## beta-N<sub>4</sub>Si<sub>3</sub>, Bi substitutional on Si (BiSi), charge state -1, Bi relaxed off-center, resembling an interstitial–vacancy pair
PBEsol results
remark: its small supercell probably lowers the symmetry
on-site force constant of Bi along the softest direction: 14.4 eV/Å²
on-site IFC of Bi (intermediate axis): 15.0 eV/Å²
maximum principal value of the onsite force-constant tensor Φ<sub>ii</sub> of the bismuth atom: 28.1 eV/Å²